Simulation summary

HSE06 on r2SCAN+rVV10 geometries run on rock-salt CaO with 2 Be for Ca in 16 formula units, one quasi-random cell, stress-free (remark: not checked against measurements) finished: energy with respect to 0.875 rock-salt CaO + 0.125 wurtzite BeO = 202.8 meV per formula unit